Computed values

## BaPdAsO6 [No. 149]
PBEsol results
V/N: 14.2 A^3/atom

## Li3AsO4 [I-42m]
AM05 results
heat of formation: -1.93 eV per atom
expt.: Li3AsO4 (orthorhombic, Pmn21): formation enthalpy = -1623.4 kJ/mol (298 K)

## Na2SCl4IBr [No. 79]
r2SCAN results
lowest zone-center optical phonon frequency (negative if imaginary): 29.73 cm-1
ε∞ (isotropic average): 4.142
mean long-wavelength refractive index: 2.035
linear birefringence (e-ray index minus o-ray index): 0.460

## antimony selenide iodide [No. 156]
r²SCAN+D3(BJ) results
lowest zone-center optical phonon frequency (negative if imaginary): 68.65 cm-1
κl,avg (300 K): 1.826 W/m·K
300 K lattice thermal conductivity (LTC) transverse to the c axis: 2.381 W/m·K
mean κ_lat of the monoisotopic crystal at room temperature: 1.829 W/m·K

## MgCuZn2 [No. 65], lattice fixed to that of MgAgZn2
HSE06 results
N(E) within ~0.2 eV of EF: 0.266 states/eV per atom
Fermi velocity averaged over the Fermi surface: 11.36 10⁵ m/s

## TaMoSi4C6 [P3m1]
LAK results
remark: doubtful: it includes the strain energy of another functional's geometry
heat of formation: 0.03 eV per atom

## NbMoPd [No. 129], biaxially strained by +2% in the (001) plane
r2SCAN results
out-of-plane strain ε⊥ for the (001) orientation: -1.891 %

## K2NiF2Br2 [No. 12]
r²SCAN+rVV10 results
V/N: 21.5 A^3/atom

## Ti3MoIr2 [No. 65], biaxially strained by -0.5% in the (001) plane
r2SCAN results
unit-cell parameter a: 4.377 Å
lattice constant b: 13.09 Å
c-axis lattice parameter: 3.120 Å
ρ_calc: 11.60 g/cm3
mean nearest-neighbour (NN) spacing: 2.667 Å
shortest Ti nearest-neighbour distance: 2.647 Å

## SrCuSeF [No. 129], ε_[110] = -2%, uniaxial
r2SCAN results
remark: without LO-TO splitting
maximum zone-center phonon frequency (no LO-TO splitting): 318 cm-1

## CoGe2 [Cmce], +5.4% shear strain between [001] and [100]
PBEsol results
N(E) within ~0.4 eV of EF: 0.456 states/eV per atom
energy relative to the unstrained structure: 9.092 meV atom⁻¹
shear stress component: 3.840 GPa

## PbCdSSe [No. 12]
vdW-DF2 results
heat of formation: -0.61 eV per atom